First-principles data

Calculations on H₂PbSr₃ (Cmcm, #63) (lattice parameters set to Ca₃PbH₂ values) with HISS yield a theoretical minimum direct band gap of 0.743 eV, a VRH shear modulus G of 26.88 GPa, a Young's modulus E in the Hill approximation of 70.04 GPa, a Poisson's ratio νH in the Hill approximation of 0.303, a polycrystalline longitudinal sound velocity of 4.040 km s⁻¹ and a vt (polycrystal) of 2.148 km s⁻¹.
In experiments on HgS (P3121), the band gap is 2.0 eV (red form). Calculations on HgS (Pnma) with DSH yield a theoretical minimum direct band gap of 3.225 eV.
Calculations on CsN₂V (Fd-3m, #227) with WC yield a theoretical minimum direct band gap of 0.592 eV.
With MGGAC, we obtain for CdPb₄S₃Se₂ (I4/mmm, #139) a theoretical minimum direct band gap of 1.322 eV.
Calculations on PbTiTeO6 (P-6c2) with HSE06 hybrid DFT yield a theoretical minimum direct band gap of 2.878 eV.
With SG4, we obtain for CaPTeY (R3m, #160) a theoretical minimum direct band gap of 1.277 eV.
Calculations on NaLiNb2S4 (P-3m1) with HSE06 hybrid DFT yield a theoretical minimum direct band gap of 2.106 eV.
Calculations on AgAuS (Ima2, #46) with HSE06+D3(BJ) yield a theoretical minimum direct band gap of 1.717 eV and a median photon energy of the optical transitions of 4.766 eV.